{"formula": "CO on δ-Ni2Si(100), Ni-terminated, in the b < a < c axis setting", "xc": "detailed balance with unit sticking on RPBE//rev-vdW-DF2", "remark": "the same calculation in rev-vdW-DF2 missed its lab check on binding energies", "desorption rate constant at 200 °C, log10(k/s⁻¹)": 0.2, "desorption rate constant at 300 °C, log10(k/s⁻¹)": 2.9, "desorption rate constant at 400 °C, log10(k/s⁻¹)": 4.7}
{"formula": "adsorbed HI on Al/Sc-terminated Al3Sc(111)", "xc": "detailed balance with unit sticking on rev-vdW-DF2", "remark": "this method missed its lab check on binding energies", "desorption rate constant at 200 °C, log10(k/s⁻¹)": 9.3, "desorption rate constant at 300 °C, log10(k/s⁻¹)": 10.1, "desorption rate constant at 400 °C, log10(k/s⁻¹)": 10.7}
{"formula": "SiCl2 adsorbed on Mo(110)", "xc": "detailed balance with unit sticking on RPBE//rev-vdW-DF2", "remark": "the same calculation in rev-vdW-DF2 missed its lab check on binding energies", "desorption rate constant at 200 °C, log10(k/s⁻¹)": -4.8, "desorption rate constant at 300 °C, log10(k/s⁻¹)": -1.1, "desorption rate constant at 400 °C, log10(k/s⁻¹)": 1.5}
{"formula": "MoO2Br on tetragonal MoSi2(112) with Si termination", "xc": "detailed balance with unit sticking on r²SCAN+rVV10//rev-vdW-DF2", "remark": "the same calculation in rev-vdW-DF2 missed its lab check on binding energies; the surface itself rearranges", "desorption rate constant at 200 °C, log10(k/s⁻¹)": -36.5, "desorption rate constant at 300 °C, log10(k/s⁻¹)": -26.9, "desorption rate constant at 400 °C, log10(k/s⁻¹)": -20.1}
{"formula": "CH3F adsorbed on N-terminated ε-TaN(10-11)", "xc": "detailed balance with unit sticking on rev-vdW-DF2", "remark": "this method missed its lab check on binding energies", "desorption rate constant at 200 °C, log10(k/s⁻¹)": 7.3, "desorption rate constant at 300 °C, log10(k/s⁻¹)": 8.6, "desorption rate constant at 400 °C, log10(k/s⁻¹)": 9.5}
{"formula": "Al(N(CH3)2)2(acac) adsorbed on Al-terminated RuAl(100)", "case": "acac: acetylacetonate", "xc": "detailed balance with unit sticking on RPBE//rev-vdW-DF2", "remark": "the same calculation in rev-vdW-DF2 missed its lab check on binding energies", "desorption rate constant at 200 °C, log10(k/s⁻¹)": 10.1, "desorption rate constant at 300 °C, log10(k/s⁻¹)": 12.1, "desorption rate constant at 400 °C, log10(k/s⁻¹)": 13.5}
{"formula": "CH2CO adsorbed on Si-terminated CoSi2(111)", "xc": "detailed balance with unit sticking on RPBE//rev-vdW-DF2", "remark": "the same calculation in rev-vdW-DF2 missed its lab check on binding energies", "desorption rate constant at 200 °C, log10(k/s⁻¹)": 9.3, "desorption rate constant at 300 °C, log10(k/s⁻¹)": 10.8, "desorption rate constant at 400 °C, log10(k/s⁻¹)": 11.9}
{"formula": "AlH(CH3)I adsorbed on the Al-terminated θ-CuAl2(001) surface", "xc": "detailed balance with unit sticking on rev-vdW-DF2", "remark": "this method missed its lab check on binding energies", "desorption rate constant at 200 °C, log10(k/s⁻¹)": -1.8, "desorption rate constant at 300 °C, log10(k/s⁻¹)": 1.5, "desorption rate constant at 400 °C, log10(k/s⁻¹)": 3.8}
{"formula": "cyclo[CH2CH2CH2CH2CH2] adsorbed on Si-terminated C49-TiSi2(021) (axes a < c < b)", "xc": "detailed balance with unit sticking on rev-vdW-DF2", "remark": "this method missed its lab check on binding energies", "desorption rate constant at 200 °C, log10(k/s⁻¹)": 12.0, "desorption rate constant at 300 °C, log10(k/s⁻¹)": 12.6, "desorption rate constant at 400 °C, log10(k/s⁻¹)": 12.9}
{"formula": "Al(N(CH3)2)2Cl adsorbed on the Al/Ir-terminated IrAl(110) surface", "xc": "detailed balance with unit sticking on rev-vdW-DF2", "remark": "this method missed its lab check on binding energies", "desorption rate constant at 200 °C, log10(k/s⁻¹)": -10.9, "desorption rate constant at 300 °C, log10(k/s⁻¹)": -5.6, "desorption rate constant at 400 °C, log10(k/s⁻¹)": -1.8}
{"formula": "HI adsorbed on Al/Co-terminated CoAl(110)", "xc": "detailed balance with unit sticking on optB88-vdW//rev-vdW-DF2", "remark": "the same calculation in rev-vdW-DF2 missed its lab check on binding energies", "desorption rate constant at 200 °C, log10(k/s⁻¹)": 8.6, "desorption rate constant at 300 °C, log10(k/s⁻¹)": 9.6, "desorption rate constant at 400 °C, log10(k/s⁻¹)": 10.3}
{"formula": "I adatom on Co/Si-terminated CoSi(100)", "xc": "detailed balance with unit sticking on r²SCAN+rVV10//rev-vdW-DF2", "remark": "the same calculation in rev-vdW-DF2 missed its lab check on binding energies; the slab's lower magnetic state isn't used", "desorption rate constant at 200 °C, log10(k/s⁻¹)": -15.4, "desorption rate constant at 300 °C, log10(k/s⁻¹)": -10.3, "desorption rate constant at 400 °C, log10(k/s⁻¹)": -6.7}
{"formula": "Al(C2H5)2Br adsorbed on the Al-terminated (110) surface of γ-TiAl", "xc": "detailed balance with unit sticking on rev-vdW-DF2", "remark": "this method missed its lab check on binding energies; some starts fell apart, so it may be short-lived", "desorption rate constant at 200 °C, log10(k/s⁻¹)": 2.5, "desorption rate constant at 300 °C, log10(k/s⁻¹)": 5.2, "desorption rate constant at 400 °C, log10(k/s⁻¹)": 7.1}
{"formula": "SiI3N(CH3)2(ads) on TaSi2(10-12) with Si termination", "xc": "detailed balance with unit sticking on rev-vdW-DF2", "remark": "this method missed its lab check on binding energies", "desorption rate constant at 200 °C, log10(k/s⁻¹)": 9.4, "desorption rate constant at 300 °C, log10(k/s⁻¹)": 11.0, "desorption rate constant at 400 °C, log10(k/s⁻¹)": 12.1}
{"formula": "HMe-amd adsorbed on Ir(111)", "case": "HMe-amd: N,N'-dimethylacetamidine", "xc": "detailed balance with unit sticking on rev-vdW-DF2", "remark": "this method missed its lab check on binding energies", "desorption rate constant at 200 °C, log10(k/s⁻¹)": -2.6, "desorption rate constant at 300 °C, log10(k/s⁻¹)": 1.4, "desorption rate constant at 400 °C, log10(k/s⁻¹)": 4.2}
{"formula": "MoH2Cp2 adsorbed on Si-terminated Mo3Si(110)", "xc": "detailed balance with unit sticking on rev-vdW-DF2", "remark": "this method missed its lab check on binding energies", "desorption rate constant at 200 °C, log10(k/s⁻¹)": 2.5, "desorption rate constant at 300 °C, log10(k/s⁻¹)": 5.2, "desorption rate constant at 400 °C, log10(k/s⁻¹)": 7.0}
{"formula": "CpH adsorbed on Pt(111)", "xc": "detailed balance with unit sticking on RPBE//rev-vdW-DF2", "remark": "the same calculation in rev-vdW-DF2 missed its lab check on binding energies", "desorption rate constant at 200 °C, log10(k/s⁻¹)": 10.1, "desorption rate constant at 300 °C, log10(k/s⁻¹)": 11.6, "desorption rate constant at 400 °C, log10(k/s⁻¹)": 12.6}
{"formula": "SiI4 adsorbate on Ru/Si-terminated RuSi(110) in the CsCl structure", "xc": "detailed balance with unit sticking on rev-vdW-DF2", "remark": "this method missed its lab check on binding energies; a pose with a barely broken bond is lower; some starts fell apart, so it may be short-lived", "desorption rate constant at 200 °C, log10(k/s⁻¹)": 3.2, "desorption rate constant at 300 °C, log10(k/s⁻¹)": 5.5, "desorption rate constant at 400 °C, log10(k/s⁻¹)": 7.1}
{"formula": "Al(CH3)Br2(ads) on Al3Ti(110) with Al termination", "xc": "detailed balance with unit sticking on optB88-vdW//rev-vdW-DF2", "remark": "the same calculation in rev-vdW-DF2 missed its lab check on binding energies", "desorption rate constant at 200 °C, log10(k/s⁻¹)": -1.9, "desorption rate constant at 300 °C, log10(k/s⁻¹)": 1.3, "desorption rate constant at 400 °C, log10(k/s⁻¹)": 3.6}
{"formula": "ZnF2 adsorbate on Rh(111)", "xc": "detailed balance with unit sticking on rev-vdW-DF2", "remark": "this method missed its lab check on binding energies; some starts fell apart, so it may be short-lived", "desorption rate constant at 200 °C, log10(k/s⁻¹)": 1.3, "desorption rate constant at 300 °C, log10(k/s⁻¹)": 3.6, "desorption rate constant at 400 °C, log10(k/s⁻¹)": 5.1}
{"formula": "PtF5 adsorbate on PtSi(011) with Si termination, indexed with axes b < a < c", "xc": "detailed balance with unit sticking on r²SCAN+rVV10//rev-vdW-DF2", "remark": "the same calculation in rev-vdW-DF2 missed its lab check on binding energies; some starts fell apart, so it may be short-lived", "desorption rate constant at 200 °C, log10(k/s⁻¹)": -57.3, "desorption rate constant at 300 °C, log10(k/s⁻¹)": -44.4, "desorption rate constant at 400 °C, log10(k/s⁻¹)": -35.3}
{"formula": "CH3NC(CH3)NCH2–ScSi(010) adsorption system (scandium/silicon surface termination, Miller indices in the c < a < b setting)", "xc": "detailed balance with unit sticking on RPBE//rev-vdW-DF2", "remark": "the same calculation in rev-vdW-DF2 missed its lab check on binding energies; the program warned about an electronic state", "desorption rate constant at 200 °C, log10(k/s⁻¹)": -4.1, "desorption rate constant at 300 °C, log10(k/s⁻¹)": -0.1, "desorption rate constant at 400 °C, log10(k/s⁻¹)": 2.6}
{"formula": "adsorbed NH3 on N/Ti-terminated TiN(100)", "xc": "detailed balance with unit sticking on r²SCAN+rVV10//rev-vdW-DF2", "remark": "the same calculation in rev-vdW-DF2 missed its lab check on binding energies", "desorption rate constant at 200 °C, log10(k/s⁻¹)": 6.2, "desorption rate constant at 300 °C, log10(k/s⁻¹)": 7.7, "desorption rate constant at 400 °C, log10(k/s⁻¹)": 8.8}
{"formula": "adsorbed CH3N(CH3)CH2CH2NCH2 on Ni/Si-terminated NiSi(111)", "xc": "detailed balance with unit sticking on rev-vdW-DF2", "remark": "this method missed its lab check on binding energies", "desorption rate constant at 200 °C, log10(k/s⁻¹)": -8.1, "desorption rate constant at 300 °C, log10(k/s⁻¹)": -3.2, "desorption rate constant at 400 °C, log10(k/s⁻¹)": 0.3}
{"formula": "adsorbed SiF4 on Si/Ti-terminated Ti5Si3(0001)", "xc": "detailed balance with unit sticking on optB88-vdW//rev-vdW-DF2", "remark": "the same calculation in rev-vdW-DF2 missed its lab check on binding energies; the program warned about an electronic state", "desorption rate constant at 200 °C, log10(k/s⁻¹)": 1.1, "desorption rate constant at 300 °C, log10(k/s⁻¹)": 3.7, "desorption rate constant at 400 °C, log10(k/s⁻¹)": 5.5}
{"formula": "SiH2I2 on tetragonal WSi2(112) with Si termination", "xc": "detailed balance with unit sticking on optB88-vdW//rev-vdW-DF2", "remark": "the same calculation in rev-vdW-DF2 missed its lab check on binding energies", "desorption rate constant at 200 °C, log10(k/s⁻¹)": 9.9, "desorption rate constant at 300 °C, log10(k/s⁻¹)": 11.0, "desorption rate constant at 400 °C, log10(k/s⁻¹)": 11.8}
{"formula": "CH3C(CH3)O adsorbate on Cu(111)", "xc": "detailed balance with unit sticking on r²SCAN+rVV10//rev-vdW-DF2", "remark": "the same calculation in rev-vdW-DF2 missed its lab check on binding energies", "desorption rate constant at 200 °C, log10(k/s⁻¹)": 10.0, "desorption rate constant at 300 °C, log10(k/s⁻¹)": 11.0, "desorption rate constant at 400 °C, log10(k/s⁻¹)": 11.7}
{"formula": "CH3C(CH3)O adsorbate on W(110)", "xc": "detailed balance with unit sticking on RPBE//rev-vdW-DF2", "remark": "the same calculation in rev-vdW-DF2 missed its lab check on binding energies", "desorption rate constant at 200 °C, log10(k/s⁻¹)": 10.9, "desorption rate constant at 300 °C, log10(k/s⁻¹)": 12.1, "desorption rate constant at 400 °C, log10(k/s⁻¹)": 13.0}
{"formula": "AlH2(acac) adsorbed on Ru(0001)", "case": "acac: acetylacetonate", "xc": "detailed balance with unit sticking on r²SCAN+rVV10//rev-vdW-DF2", "remark": "the same calculation in rev-vdW-DF2 missed its lab check on binding energies", "desorption rate constant at 200 °C, log10(k/s⁻¹)": -24.1, "desorption rate constant at 300 °C, log10(k/s⁻¹)": -16.8, "desorption rate constant at 400 °C, log10(k/s⁻¹)": -11.6}
{"formula": "Al(CH3O)(CH3)2(ads) on Al3Ta(110) with Al termination", "xc": "detailed balance with unit sticking on rev-vdW-DF2", "remark": "this method missed its lab check on binding energies", "desorption rate constant at 200 °C, log10(k/s⁻¹)": -1.7, "desorption rate constant at 300 °C, log10(k/s⁻¹)": 1.9, "desorption rate constant at 400 °C, log10(k/s⁻¹)": 4.3}
{"formula": "SiI4/TiSi(210) adsorption system (Si-terminated surface, crystal axes chosen so that b < c < a)", "xc": "detailed balance with unit sticking on rev-vdW-DF2", "remark": "this method missed its lab check on binding energies; an adsorbate has partly split; some starts fell apart, so it may be short-lived", "desorption rate constant at 200 °C, log10(k/s⁻¹)": -14.2, "desorption rate constant at 300 °C, log10(k/s⁻¹)": -9.0, "desorption rate constant at 400 °C, log10(k/s⁻¹)": -5.3}
{"formula": "HCl adsorbed on Si-terminated ZrSi2(021) (axes c < a < b)", "xc": "detailed balance with unit sticking on optB88-vdW//rev-vdW-DF2", "remark": "the same calculation in rev-vdW-DF2 missed its lab check on binding energies; some starts fell apart, so it may be short-lived", "desorption rate constant at 200 °C, log10(k/s⁻¹)": 12.5, "desorption rate constant at 300 °C, log10(k/s⁻¹)": 12.8, "desorption rate constant at 400 °C, log10(k/s⁻¹)": 13.0}